Calculated properties

With r2SCAN meta-GGA, we obtain for SrNiIn4 in Cmcm a room-temperature resistivity of 16.8 μΩ cm.
Calculations on YCuTe2 in P6_3mc with a calculation of effective masses (r2SCAN on HSE06's structure, without spin-orbit coupling) yield a smallest principal effective mass of holes of 0.319 m0, a maximum eigenvalue of the hole effective-mass tensor of 0.856 m0 and a vertical energy spacing from the valence band edge to the next band below of 0.03 eV.
Calculations on KZn4AsP2 in R-3m with r2SCAN meta-GGA yield a formation energy per atom of -0.41 eV atom⁻¹.
Calculations on sodium hydride (NaH) in P6_3/mmc with HSE06 hybrid DFT yield a computed bandgap energy of 3.42 eV.
Calculations on NaSb7Te2 in R-3m with r2SCAN+rVV10 yield an average volume per atom of 29.9 Å³/atom.
Calculations on BiScO3 in R3c with DD-r2SCANH with spin-orbit coupling yield a computed bandgap energy of 4.36 eV.
With r2SCAN meta-GGA, we obtain for Ba3Nb6Si4O26 in P-62m a mass density of 4.55 g/cm3, an energy above the lowest-energy combination of other phases of -14 meV atom⁻¹ and a cohesion energy of 6.62 eV atom⁻¹.
Calculations on TaMoS4 in P3m1 with rev-vdW-DF2 yield a net magnetization of 0.00 μB/atom.
With r2SCAN+rVV10, we obtain for chromium dichloride (CrCl2) in Pnnm a computed Eg^dir of 1.40 eV.
Calculations on TaVRu2 in Fm-3m with r2SCAN meta-GGA yield a net magnetization of 0.00 μB/atom.
Calculations on Na3Sc7S12 in C2/m with r2SCAN meta-GGA yield an optical dielectric constant calculated with r2SCAN of 6.15.
Calculations on Rb2InSbO3 in R3m with HSE06 with spin-orbit coupling yield a computed bandgap energy of 1.77 eV.